DFT results

[r2SCAN] monoclinic Ca2HfTiN4 (P2/m, monoclinic): shear elastic modulus = 142 GPa, modulus of elasticity in tension = 340 GPa, Poisson's ratio (μ) = 0.19, density = 6.13 g cm⁻³, bulk modulus B = 186 GPa, universal anisotropy factor A_U = 0.04
[r2SCAN] Ca2AlSi2 (P4/mbm): shear elastic modulus = 52.9 GPa, modulus of elasticity in tension = 124 GPa, Poisson's ratio (μ) = 0.17, density = 2.52 g cm⁻³, bulk modulus B = 63.1 GPa, universal anisotropy factor A_U = 0.32
[r2SCAN] rhombohedral Y8CP3S3 (R-3m, rhombohedral): shear elastic modulus = 59.0 GPa, modulus of elasticity in tension = 144 GPa, Poisson's ratio (μ) = 0.22, density = 4.43 g cm⁻³, bulk modulus B = 86.7 GPa, universal anisotropy factor A_U = 0.40
[r2SCAN] hexagonal MgIr2 (P63/mmc, hexagonal): shear elastic modulus = 64.0 GPa, modulus of elasticity in tension = 175 GPa, Poisson's ratio (μ) = 0.37, density = 14 g cm⁻³, bulk modulus B = 217 GPa, universal anisotropy factor A_U = 1.2